Simulation summary

formula, symmetry, method, remark, energy of mixing from Sr2HfTiO6 and Pb2HfTiO6 in the P4/mmm structure [meV/atom]
SrPbHfTiO6, Pmmm, DFT (PBE), doubtful: it includes the strain energy of another functional's geometry, -0.923